{"formula": "zinc-blende SiGe", "sg": "F-43m", "case": "Pd on Si's site, an ordered alloy, charge -1, spin 1/2, about C1 symmetry, nucleus: Pd with 4 Ge at 2.39 to 2.42 Å, part of the defect and with the most spin", "xc": "PBEsol on HSE06 geometries", "remark": "transition-metal guests' couplings missed their lab check; not the lowest state that a search found; the ground state is unsure; sensitive to the k-mesh; the orbital term is left out, and may be large", "isotropic ¹⁰⁵Pd hyperfine coupling a [MHz]": 0.05, "dipolar ¹⁰⁵Pd hyperfine coupling constant T (A∥ = A_iso + 2T) [MHz]": -9.33}